Calculated properties

With RPBE//rev-vdW-DF2, we obtain for Al(iPr-amd) adsorbed on Al-terminated NiAl(100) (iPr-amd: N,N'-diisopropylacetamidinate) (remark: the same calculation in rev-vdW-DF2 missed its lab check) a formation energy relative to Al(s), CH4(g), NH3(g) and H2(g) of 7.82 eV.
With r²SCAN+rVV10 on rescaled PBEsol geometries, we obtain for the solute element Mo at the (111)-oriented free surface of iridium (Fm-3m) ((332) vicinal, no reconstruction, step B (close-packed, triangular microfacet), 12.5 Å terraces, 1 Mo/8.1 Å of step, vs. first-layer Mo_Ir at mid-terrace) (remark: not checked against measurements) a relative energy of the solute on a step-edge Ir lattice site of -0.07 eV, a site energy E_site of an impurity substituting for an outermost-layer Ir atom at the bottom of the step of -0.35 eV, an E_site (solute adatom attached to the step, μ_Ir = E_bulk per atom) of 0.85 eV and an E_site (solute adatom on the terrace, μ_Ir = E_bulk per atom) of 1.77 eV.
With PBEsol on HSE06 geometries, we obtain for the Sr-Nb pair (SrHf–NbHf) in baddeleyite-type hafnium oxide (charge 0, spin 1/2, about C1 symmetry, nucleus: O with 1 O at 2.08 Å and 4 Hf at 2.19 to 2.46 Å, 2.08 Å from the atom with the most spin) (remark: this charge is never the stable one) a ¹⁷O isotropic hyperfine coupling constant of -58.7 MHz, an A_dip(¹⁷O) (A∥ = A_iso + 2A_dip) of -62.9 MHz, a ¹⁷O quadrupolar coupling constant CQ of -5.70 MHz and a Voronoi spin population of the atom of 0.398 electrons.
Calculations on a Si dangling bond (backed by two Si and one O) near the interface of HfSiO4 on Si(001) (0.7 Å into the Si from interface 1, the upper (001) face of Si against HfSiO4, total charge 0, reaction: among the atoms of Si• + HCl, a step that breaks O-Hf and O-H and forms Si-H and Si-Cl) with RPBE (remark: one path at one site in one model; a more direct path may be much lower; the start was held apart, and is no minimum; not checked against measurements) yield an Ea (forward) of 0.35 eV.
With HSE06 ΔSCF on r²SCAN geometries, we obtain for Al on Zr's site next to Ca on Zr's site in monoclinic ZrO2 (P21/c) (charge -3, atom: Ca with 7 O at 2.22 to 2.49 Å, part of the defect) (remark: such values missed their lab check, which had only other elements) a ΔEB(Ca 2p) relative to Ca_Zr (q = -2) of 0.17 eV.
With DFT (PBEsol), we obtain for the band of the rock of BH2 bonded to two Ge (mixed with the twist of BH2 bonded to two Ge; one mode per cell) at the reacting site after the step B2H6(g) → BH3* + BH3(g) (at two bonded surface atoms (bare Ge and bare Ge)) on otherwise H-terminated Si(110) (1.3 nm² surface cell) (remark: the product may have lower forms) a harm. freq. of 588 1/cm.
With rev-vdW-DF2 on r²SCAN+rVV10 geometries, we obtain for the reaction Ca-O + NH3 → Ca-NH2 + H-O of one molecule with one Ca-O bond in amorphous CaMgSi2O6 (at one 2.41 Å bond picked as typical, with the attacked Ca bonded to 7 O, and the leaving O to 1 Si and 3 Ca at angles of 98°, 101° and 161° to the bond) (remark: not checked against measurements; a learned potential made the glass; other bonds change too; the search is unsure in glasses with a metal; includes a lasting rearrangement of the glass) an insertion energy of the intact molecule from the gas phase to a site beside the bond in the empty glass of 0.14 eV.
With DFT (r2SCAN), we obtain for an In atom (bonded to 6 O at 2.10 to 2.60 Å) in amorphous In-Ga oxide (In:Ga = 2:1) (defect-free, quenched sample 3) (remark: such values missed their lab check, which had only other elements; a learned potential made the glass) a ¹¹⁵In quadrupole coupling C_Q (eQV_zz/h) of 117 MHz and a η (EFG) of 0.46.
Calculations on (CH3)2NNH2 on Cp-precovered Ru(0001) (1.9 Cp/nm²) (supercell area of 1.59 nm²) with rev-vdW-DF2 (remark: this method missed its lab check on clean surfaces) yield an E_ads (negative if bound) of -1.28 eV.
With r²SCAN-D4/SMD//B3LYP-D4, we obtain for the Si(GeH3)3-H cluster modelling SiGe, with its Si-H bond oxidized by H2O2 + HF in aqueous solution (3 extra waters included explicitly, relative to the preassociated etchant at 1 M, single-step oxidation path) (remark: this method missed its lab check) a ΔGRC relative to isolated reactants (T = 25 °C) of 22.9 kJ mol⁻¹, a free energy barrier from the separated reactants at 25 °C for forming Si–O and H–O bonds and breaking Si–H and O–O bonds with transfer of 4 H of 103.0 kJ mol⁻¹ and a ΔG(separated reactants → product complex) at 25 °C of -386.0 kJ mol⁻¹.
Calculations on solid Mo(C13H28N3)(NtBu)2Cl (C13H28N3 has SMILES CC(C)N=C([N-]C(C)C)N(C(C)C)C(C)C) (hypothetical molecular crystal isostructural with its tungsten counterpart, space group P-1, 2 formula units per primitive cell) with rev-vdW-DF2 (remark: this method missed its lab check on differences between like compounds; this functional's sublimation energies depend on the pseudopotentials) yield a static sublimation energy without vibrational contributions of 139.2 kJ mol⁻¹, a subl. enthalpy (298 K, ΔE_static − 2RT approximation) of 134.3 kJ mol⁻¹, an E_coh (relative to isolated molecules at the in-crystal geometry) of 145.0 kJ mol⁻¹ and a conformational energy change from the in-crystal to the relaxed gas-phase geometry of -5.8 kJ mol⁻¹.
With DD-PBE0, we obtain for H interstitial in amorphous In-Ga-Zn-O (In:Ga:Zn = 2:1:2) (structure 5, 161 atoms per cell, EF = EC, μ = ½E(H2)) (remark: a learned potential made the glass; the activation energy is too high, to judge by measurements) a formation plus migration energy for long-range diffusion, from the lowest-energy site, charge state +1 of 0.42 eV.
With r²SCAN+rVV10, we obtain for an unsupported (101) nanosheet comprising 6 cationic layers of t-ZrO2 (P42/nmc) (indexed on a 3.6 × 3.6 × 5.2 Å cell, with 2 H2O taken up on each face, doped with 1 Si for Zr per 45 Å² cell, dopants in the second cation layer) (remark: not checked against measurements; sensitive to the arrangement of H; the k-mesh can miss a band edge) an ionization energy of the surface near the dopants of 7.11 eV, an ionization energy at the surface far from the dopants of 6.81 eV, an electron affinity χ on the dopant side of 2.55 eV, a surface electron affinity on the side of the slab furthest from the dopant atoms of 2.25 eV and a calculated bandgap (counting any surface states) of 4.56 eV.
With r²SCAN with HSE06 band edges, we obtain for a Cr interstitial (Cr_i) in ordered In0.5Al0.5P (P-4m2) (growth conditions chosen to minimise the dopant's formation energy, Cr chemical potential -0.4 eV referenced to the element) (remark: a lower state may be missing; an unsure finite-size correction; not checked against measurements) an E_form at the VBM (q = +4) of 1.14 eV and an E_form at the VBM (q = +3) of 0.54 eV.
With PBEsol ΔSCF on r²SCAN geometries, we obtain for the vacancy-vacancy pair (VAs–VAl) in B3 aluminum arsenide (charge 0, atom: Al with 3 As at 2.39 to 2.41 Å, 3.0 Å from the defect) (remark: such values missed their lab check, which had only other elements; one k-point can split like atoms by about 0.3 eV; less sure, as charge may have moved towards the hole) a binding-energy shift of the Al 2p photoemission peak from its position in the defect-free material of 0.61 eV.
Calculations on a Zn atom (with a share of the trapped electrons; neighbours O at 1.89, 1.95 and 2.09 Å; nearest metal In at 2.61 Å; 3.49 Å from the defect) at interstitial H (charge -1; as a hydroxyl; nearest metals Ga at 2.3 Å, Ga at 2.5 Å, Ga at 2.5 Å, Ga at 2.9 Å and In at 3.3 Å) in amorphous In-Ga-Zn oxide (In:Ga:Zn = 1:4:1) with LAK on r²SCAN geometries (remark: such values missed their lab check; a learned potential made the glass; metals trap two of the electrons, and in HSE06 such forms are almost never as stable as charge +1; includes a lasting rearrangement of the glass) yield a ⁶⁷Zn quadrupolar coupling constant C_Q of 24.4 MHz and a η (EFG) of 0.36.
Calculations on the band of the Si-O stretch of O bonded to Hf and Si (mixed with the Hf-O stretch of O bonded to Hf and Si; one mode per cell) at the reacting site before the step O-HfI3* + NH3 → O-HfI2(NH2)* + HI (earlier: HfI4 binds at O-H and loses I as HI) on α-cristobalite SiO2(101) with 4.9 single silanols per nm² (1.6 nm² cell) with DFT (PBEsol) (remark: not checked against measurements) yield an IR intensity per cell with the field normal to the surface of 400 km/mol.
Calculations on O_i in a-In-Zn-O (In:Zn = 5:1) (site-averaged) with HSE06 + transition-state theory with r²SCAN prefactors (remark: a learned potential made the glass; not checked against measurements; it may sooner change its charge at most sites; a lower hop is often missed) yield a log₁₀ of the minimum-barrier hop rate (per s) of the spare O²⁻ ion, charge -2, at 100 °C of 1.4, a log₁₀ of the minimum-barrier hop rate (per s) of the spare O²⁻ ion, charge -2, at 250 °C of 4.7 and a log₁₀ of the minimum-barrier hop rate (per s) of the spare O²⁻ ion, charge -2, at 400 °C of 6.6.
With r²SCAN ΔSCF on r²SCAN+rVV10 geometries, we obtain for an N atom (in C8H23N2Si; bonded to H, 2 C and Si; donating an H bond to O) of reacted SiH2(NEt2)2 (turned into C8H23N2Si (with H from the slab, on Ga and O)) on amorphous InGaZnO4 surface at a coverage of 6.9 OH per nm² (adsorbed at a surface density of 0.43 × 10¹⁴ per cm²) (remark: its lab check passed, but had no case like this; one small patch, and a learned potential made the glass; the surface is metastable, as it has a lower form; other products may be lower) a N 1s core-level binding energy (CLBE, from the surface's pre-adsorption vacuum level, aligned to one measured peak) of 404.39 eV.
Calculations on a freestanding (100)-oriented film of rocksalt AlN (Fm-3m, 8 cation layers thick) (cell: 2×2, cell area: 32 Å², H2O uptake: 3 per face per cell) with LDA on r²SCAN+rVV10 geometries (remark: not checked against measurements) yield a parent-phase energy above bulk wurtzite (P63mc) of 188.1 meV per cation.
With hybrid DFT (HSE06), we obtain for an O vacancy with 2 N in place of 2 O beside it near the interface of orthorhombic Hf0.5Zr0.5O2(100) on amorphous SiO2 (d = 0.3 Å from interface 1, in the o-Hf0.5Zr0.5O2 region) (remark: one site in one model; the defect moves or rebonds away from this site) a net spin magnetic moment in charge state 0 of 0.00 μ_B.
With DFT (r2SCAN), we obtain for an O atom (bonded to 3 In and 1 Ga; 3.74 Å from the defect) at an O vacancy (charge 0; the missing O was bonded to 3 In and 1 Ga; nearest metals Ga at 1.6 Å, In at 2.1 Å, In at 2.6 Å, In at 2.6 Å and Ga at 3.6 Å) in amorphous indium gallium oxide with an atomic In:Ga ratio of 1:1 (remark: such values missed their lab check; a learned potential made the glass) an oxygen-17 quadrupolar coupling C_Q of -1.62 MHz and a η (EFG) of 0.66.
With HSE06-D3(BJ)//r²SCAN+rVV10, we obtain for the etch step (*Ge)3Ge(OCH3) + H2O(g) → (*Ge)2Ge(OCH3)(OH) + *GeH (H2O breaking the Ge-Ge back bond) on Ge(111), with one H on each top Ge atom (1.25 nm² cell) (remark: r2SCAN+rVV10 missed its lab check on barriers) a forward barrier from the adsorbed state of 2.29 eV, an ETS (relative to separated reactants) of 1.95 eV and a reverse barrier of 1.04 eV.
With r²SCAN+rVV10//rev-vdW-DF2, we obtain for the reaction SiH3Cl* → SiH2Cl* + H* on Si-terminated Mo3Si(110) precovered with 7.4 Br per nm² (1.35 nm² cell) (remark: the same calculation in rev-vdW-DF2 missed its lab check on clean surfaces' barriers; the layer rearranges into a higher form than its reference, and a lower one may exist) a reaction barrier measured from the adsorbed reactant of 0.88 eV, an activation energy of the reverse reaction from the separately adsorbed products of 0.53 eV and a transition-state level on the energy profile, with the gas-phase reactant as zero of 0.60 eV.